Calculated properties

crystal & symmetry & functional & bulk modulus [GPa] & experiment \\
\hline
defect chalcopyrite cadmium aluminum selenide & - & DFT-PBEsol & 37 & bulk modulus = 52.1 GPa (defect chalcopyrite, second-order Birch-Murnaghan fit, high-pressure X-ray diffraction) \\
V2WCN2 & P3m1 & DFT-PBEsol & 364 & - \\